DFT results

Calculations on Ar hopping between interstitial positions in cubic palladium (Pd) (Fm-3m) (ground state Ar on a Pd site with the Pd atom pushed out, 1 bar Ar, dilute limit, no compound formation) with r2SCAN + harmonic transition-state theory (remark: not checked against measurements; run without spin, though r2SCAN would give the crystal moments; the small cell strains the interstitial, raising its energy; the small cell strains the saddle, raising its energy; a lower path may have been missed; reaching this path from the most stable site may cost more) yield a base-10 logarithm of the permeability in atoms per meter per second at 100 °C of -100.7, a base-10 logarithm of the permeability in atoms per meter per second at 400 °C of -48.7 and a base-10 logarithm of the permeability in atoms per meter per second at 800 °C of -24.5.

Calculations on B hopping between interstitial positions in hexagonal vanadium disilicide (VSi2) (P6222) (∥ [001] (fastest axis), P_B2H6 = P_H2 = 1 bar, dilute behavior assumed, formation of compound phases excluded) with RPBE + harmonic transition-state theory on rescaled r2SCAN geometries and vibrations (remark: not checked against measurements; reaching this path from the most stable site may cost more) yield a base-10 logarithm of the permeability in atoms per meter per second at 100 °C of -18.6 and a base-10 logarithm of the permeability in atoms per meter per second at 400 °C of 2.0.

With PBEsol + harmonic transition-state theory on rescaled r2SCAN geometries and vibrations, we obtain for C hopping between interstitial positions in hexagonal pentatitanium trisilicide (Ti5Si3) (P63/mcm) (∥ [001] (fastest axis), P_CH4 = P_H2 = 1 bar, dilute behavior assumed, formation of compound phases excluded) (remark: not checked against measurements; a lower path may have been missed; beyond the dilute limit, so only a formal value) a base-10 logarithm of the permeability in atoms per meter per second at 100 °C of -6.6, a base-10 logarithm of the permeability in atoms per meter per second at 400 °C of 8.4 and a base-10 logarithm of the permeability in atoms per meter per second at 800 °C of 15.6.

Calculations on O migration by the interstitial mechanism in TaSi2 (P6222) (in the fastest direction, within the (001) plane, under 1 bar of O2, as if the solution stayed dilute and no compound formed) with r2SCAN+rVV10 + harmonic transition-state theory on rescaled r2SCAN geometries and vibrations (remark: not checked against measurements; reaching this path from the most stable site may cost more) yield a base-10 logarithm of the permeability in atoms per meter per second at 100 °C of 12.9, a base-10 logarithm of the permeability in atoms per meter per second at 400 °C of 14.9 and a base-10 logarithm of the permeability in atoms per meter per second at 800 °C of 15.9.

Calculations on B migration by the interstitial mechanism in RuO2 (P42/mnm) (in the fastest direction, along [001], under 1 bar each of B2H6 and H2, as if the solution stayed dilute and no compound formed) with RPBE + harmonic transition-state theory on rescaled r2SCAN geometries and vibrations (remark: not checked against measurements; run without spin, though r2SCAN would give the crystal moments; beyond the dilute limit, so only a formal value) yield a base-10 logarithm of the permeability in atoms per meter per second at 100 °C of 34.3, a base-10 logarithm of the permeability in atoms per meter per second at 400 °C of 31.3 and a base-10 logarithm of the permeability in atoms per meter per second at 800 °C of 30.0.

Calculations on Cl hopping between interstitial positions in orthorhombic titanium disilicide (TiSi2) (Cmcm) (Cl kicks out Si and occupies its site en route, parallel to [001], the direction of fastest transport, in 1 bar HCl + 1 bar H2, dilute-solution approximation, ignoring compound precipitation) with r2SCAN+rVV10 + harmonic transition-state theory on rescaled r2SCAN geometries and vibrations (remark: not checked against measurements; one hop wasn't confirmed by a DFT saddle, so a barrier may be higher; reaching this path from the most stable site may cost more) yield a base-10 logarithm of the permeability in atoms per meter per second at 100 °C of -87.8, a base-10 logarithm of the permeability in atoms per meter per second at 400 °C of -40.9 and a base-10 logarithm of the permeability in atoms per meter per second at 800 °C of -19.1.

With PBEsol + harmonic transition-state theory on rescaled r2SCAN geometries and vibrations, we obtain for C hopping between interstitial positions in hexagonal niobium disilicide (NbSi2) (P6222) (fastest diffusion direction, in the (001) plane, p(CH4) = p(H2) = 1 bar, assuming a dilute solution and no compound formation) (remark: not checked against measurements) a base-10 logarithm of the permeability in atoms per meter per second at 100 °C of -34.9, a base-10 logarithm of the permeability in atoms per meter per second at 400 °C of -7.1 and a base-10 logarithm of the permeability in atoms per meter per second at 800 °C of 6.1.

With r2SCAN+rVV10 + harmonic transition-state theory on rescaled r2SCAN geometries and vibrations, we obtain for Cl migration by the interstitial mechanism in TiAlN2 (I41/amd) (at rest Cl takes a site of N and pushes that atom out, in the fastest direction, within the (001) plane, under 1 bar each of HCl and H2, as if the solution stayed dilute and no compound formed) (remark: not checked against measurements; the small cell strains the interstitial, raising its energy; the small cell strains the saddle, raising its energy; a lower path may have been missed) a base-10 logarithm of the permeability in atoms per meter per second at 100 °C of -145.9, a base-10 logarithm of the permeability in atoms per meter per second at 400 °C of -73.5 and a base-10 logarithm of the permeability in atoms per meter per second at 800 °C of -39.9.

Calculations on Cl hopping between interstitial positions in cubic hafnium monocarbide (HfC) (Fm-3m) (Cl on the C sublattice in equilibrium, displaced C ejected, ambient 1 bar of Cl2, dilute-limit, compound formation neglected) with r2SCAN+rVV10 + harmonic transition-state theory on rescaled r2SCAN geometries and vibrations (remark: not checked against measurements; a lower path may have been missed) yield a base-10 logarithm of the permeability in atoms per meter per second at 100 °C of -111.0, a base-10 logarithm of the permeability in atoms per meter per second at 400 °C of -53.8 and a base-10 logarithm of the permeability in atoms per meter per second at 800 °C of -27.3.

With r2SCAN+rVV10 + harmonic transition-state theory on rescaled r2SCAN geometries and vibrations, we obtain for Cl migration by the interstitial mechanism in Ti2AlC (P63/mmc) (in the fastest direction, within the (001) plane, under 1 bar each of HCl and H2, as if the solution stayed dilute and no compound formed) (remark: not checked against measurements; one saddle of the network is mostly a move of host atoms, with an assumed prefactor; a lower path may have been missed) a base-10 logarithm of the permeability in atoms per meter per second at 100 °C of -18.4, a base-10 logarithm of the permeability in atoms per meter per second at 400 °C of -2.4 and a base-10 logarithm of the permeability in atoms per meter per second at 800 °C of 5.2.

Calculations on S hopping between interstitial positions in tetragonal Ru2Al3 (I4/mmm) (fastest direction, in the (001) plane, at 1 bar S2, assuming a dilute solution and no compound formation) with RPBE + harmonic transition-state theory on rescaled r2SCAN geometries and vibrations (remark: not checked against measurements) yield a base-10 logarithm of the permeability in atoms per meter per second at 100 °C of -36.2, a base-10 logarithm of the permeability in atoms per meter per second at 400 °C of -12.6 and a base-10 logarithm of the permeability in atoms per meter per second at 800 °C of -1.6.

Calculations on B migration by the interstitial mechanism in Fe (Im-3m) (ferromagnetic, under 1 bar each of B2H6 and H2, as if the solution stayed dilute and no compound formed) with RPBE + harmonic transition-state theory (remark: this method missed its lab check on diffusivities) yield a base-10 logarithm of the permeability in atoms per meter per second at 100 °C of 9.5.